1. 3R-WS2 (R3m), sheet, 2 layers: PBE0@PBE (remark: doubtful) electron affinity 3.31 eV
2. SnGeTe2(010) (Cm, no. 8), 8.6 Å thick layer: optB86b-vdW (remark: doubtful: it includes the strain energy of another functional's geometry) E_surf 0.41 J/m2